## monoclinic HfSc₅N₄ [#12], (001) surface, terminated by Sc over N and Sc and, on the other side, terminated by Sc over Sc and N
r²SCAN results
mean surface energy: 1.78 J/m²
mean tensile surface stress averaged over directions: 0.9 N/m

## tetragonal Bi₂SnLa₄ [#122], (001) surface, terminated by half a layer of Bi over 2 La
r2SCAN+rVV10 results
outer atoms move out from slab middle (Bi): -0.14 Å

## pyrite-type MgSe2 [Pa-3], F on Se's site
DD-RSH-CAM results
remark: further charges may be stable
transition level above valence band (0/-1): 0.99 eV
transition level below conduction band (0/-1): 2.04 eV

## vacancy-ordered double perovskite rubidium hexachloropalladate [#225], (110) surface, terminated by 2 Cl over Rb₂PdCl₂
r2SCAN+rVV10 results
filled surface states above valence top: 0.19 eV
tensile surface stress averaged over directions: 0.0 N/m

## BaBi2O6 [Fddd], (011) surface, ending in O over O and Bi
r²SCAN results
filled surface states above valence top: 0.23 eV
tensile surface stress averaged over directions: 0.4 N/m

## hexagonal SnZnBa [#194], (101̄0) surface, terminated by Zn (out of ZnSn) over Sn (out of ZnSn) and 2 Ba
r²SCAN results
work function: 3.21 eV

## α-Al2O3 [R-3c], Ge on Al's site next to La on Al's site
HSE06 results
remark: some electrons of Ge_Al–La_Al(-3) may be the host's own
transition level above valence band (-1/-3): 7.46 eV
transition level below conduction band (-1/-3): 0.65 eV

## α-quartz silicon dioxide, defect pair of a carbon-on-silicon substitution and a zirconium-on-silicon substitution
HSE06 results
remark: C_Si–Zr_Si(-2) has rearranged away from the named sites; the host may rearrange around C_Si–Zr_Si(-2); some electrons of C_Si(-2) may be the host's own; the host may rearrange around C_Si(-2)
binding energy (positive if they attract) (C_Si(-2) + Zr_Si(0) → C_Si–Zr_Si(-2)): 2.70 eV

## tetragonal CdHgMg₂Se₄ [#121], antisite cadmium on the mercury sublattice, in the growth limit that most favours this defect
r2SCAN+rVV10 with HSE06 band edges results
formation energy with Fermi level at valence band top (charge +2): 0.78 eV
formation energy with Fermi level at valence band top (charge 0): -0.09 eV

## hexagonal vanadium monoselenide (VSe) [#194], (101̄2) surface, terminated by Se over 2 V
r²SCAN results
filled surface states above valence top: 0.14 eV
empty surface states below conduction bottom: 0.45 eV
tensile surface stress averaged over directions: 1.3 N/m

## tetragonal SRO [#140], dilute Ni dopant
r²SCAN results
remark: it replaces Ru; with a chemical potential of -1.12 eV for the replaced atom
heat of solution from its element: -1.73 eV

## Ga2Se5 [C2/m], Se vacancy, site 4i at 0.41 0 0.12
DD-RSH-CAM results
remark: By its imaginary polar vibration the perfect crystal would distort at 0 K, and these numbers are for the undistorted form
transition level above valence band (-1/-2): 1.92 eV
transition level below conduction band (-1/-2): 0.10 eV

## trigonal Hf₂N₂S [#164], (011̄1) surface, terminated by N over Hf
r²SCAN results
calculated gap at face: 1.20 eV

## Fe4Al3Ge [P4/mmm], (100) surface, ending in half a plane of Fe over Al3Ge
r²SCAN results
surface energy: 1.99 J/m2

## cubic ordered ZnSe₀.₂₅S₀.₇₅ [#215], antisite sulfur on the zinc sublattice
r2SCAN with HSE06 band edges results
transition level above valence band (-1/-2): 1.92 eV
transition level below conduction band (-1/-2): 1.11 eV

## triclinic C₂₄H₂₈B₂CaN₁₆O₂ [#2], (101̄) surface, terminated by H over H and HN
r2SCAN+rVV10 results
outer atoms move out from slab middle (H): 0.07 Å